According to r2SCAN+SOC, orthorhombic CsRb3H4Po4 (Imm2) (remark: doubtful: it includes the strain energy of another functional's geometry) has an energy of mixing ΔE_mix (reference states: RbHPo and CsHPo, both in space group Amm2) of 2.481 meV/atom.

According to r2SCAN, orthorhombic Cs3RbH4Po4 (Imm2) has an energy of mixing ΔE_mix (reference states: RbHPo and CsHPo, both in space group Amm2) of 2.269 meV/atom.